Dy₃Ni₆Al₂ (Im3̄m), H in an interstitial position (Hᵢ); r²SCAN (remark: 4f moments left out); H binding energy (one added atom): 1.06 eV; ΔV on adding one H atom: -2.5 Å^3; change in total magnetic moment of the cell on adding one H atom: 0.00 μ_B
Li₂Ca₂O₃ (R3̄m); r²SCAN; calculated VBM–CBM gap: 4.46 eV
Cl/Si₂Ge₁Si₁/CN under 1% tensile strain at a hole density of 2.45×10¹³ cm⁻²; Quantum ESPRESSO (PBE, charged gate); Stark-effect gap shift ΔEg: -92 meV
RbLaBe4N4 (P4/nbm); HSE06; calculated VBM–CBM gap: 2.79 eV